Simulation summary

With r²SCAN, we obtain for Si migration by the vacancy mechanism in V2AlC (P63/mmc) (on Al's site, paired with a vacancy of Al) (remark: this method missed its lab check) an activation energy of diffusion at a fixed vacancy concentration of 0.68 eV.
Calculations on Si$_{3}$H$_{8}$ on the Si-terminated (110) surface of Mo$_{3}$Si with rev-vdW-DF2 yield a shortest bond from adsorbate Si to surface Mo of 2.65 Å, a shortest bond from adsorbate H to surface Mo of 1.80 Å, a shortest bond from adsorbate Si to surface Si of 2.75 Å, a longest Si-H bond length within the adsorbate of 1.72 Å and a longest Si-Si bond length within the adsorbate of 2.38 Å.
With r2SCAN + Boltzmann transport with a constant mean free path, we obtain for beta-MgAgSb (P4/nmm) (r2SCAN-relaxed structure) (remark: this method missed its lab check; the bands' parts of the mean Hall coefficient nearly cancel, so unequal scattering could change even its sign) an apparent carrier density from the size of the mean Hall coefficient at 295 K of 0.589 ×10²² cm⁻³ and a Hall mobility at 295 K per nm of mean free path of 1.49 cm²/(V s).
Calculations on [MoF$_{2}$(OH)(H$_{2}$O)$_{3}$] in aqueous solution (octahedral coordination, spin quartet) with ωB97M-V/SMD//B3LYP-D4 with no outer waters yield an intrinsic atomic orbital charge on Mo of 1.50 e, a mean intrinsic atomic orbital charge per F ligand of -0.69 e, a mean intrinsic atomic orbital charge per water ligand of 0.16 e, an intrinsic atomic orbital charge on the hydroxide ligand of -0.61 e, an intrinsic atomic orbital charge on the most positive H of 0.439 e and a spin population on Mo of 2.78.
With r2SCAN+rVV10, we obtain for a short-circuited Ru(0001)/wurtzite Al$_{0.86}$Sc$_{0.14}$N(0001)/Ru(0001) capacitor (ordered-alloy slab of 8 cation planes, minority cations forming zigzag chains, hcp Ru strained to be commensurate with the slab, abrupt single-domain approximation) (remark: not checked against measurements) an out-of-plane zero-field polarization of the structure in the film's middle (counted from the layered hexagonal structure) of 124.5 μC/cm², an electric displacement field in the film's middle of 125.3 μC/cm², an out-of-plane strain in the film's middle (relative to the bulk at the same in-plane lattice) of 0.1 % and a mean out-of-plane polar cation-anion offset in the bulk of 0.56 Å.
Calculations on an N vacancy near the interface of Al2O3 on Al0.25Ga0.75N(0001) (6.1 Å into the Al0.25Ga0.75N from interface 2, the N face, (000-1), of Al0.25Ga0.75N against Al2O3, total charge +2, reaction: H in the N vacancy → the vacancy + H on a nearby anion) with r2SCAN + transition-state theory with a kT/h prefactor (remark: one path at one site in one model; not checked against measurements) yield a log10 of the zero-point-corrected forward rate per second (at 125 °C) of -15.5 and a log10 of the zero-point-corrected forward rate per second (at 400 °C) of -3.7.
With HSE06 ΔSCF on r2SCAN+rVV10 geometries, we obtain for an F atom (bonded to B; F-B 1.34 Å) of intact adsorbed BF3 on OH-terminated α-cristobalite SiO$_{2}$(101) bearing 4.9 single Si–OH groups per square nanometer (adsorbed at a surface density of 0.61 × 10¹⁴ per cm²) (remark: its lab check passed, but had no case like this) a core-level F 1s binding energy (from the vacuum level of the adsorbate-free surface, calibrated to one measured line) of 692.18 eV.
Calculations on wurtzite GaN co-doped with Be (4.17% of cation sites) and Ti (4.17% of cation sites) (stress-free, Ga$_{44}$Be$_{2}$Ti$_{2}$N$_{48}$ SQS supercell, one configuration) with HSE (remark: not checked against measurements) yield a longitudinal sound speed along c at open circuit of 8.14 km/s.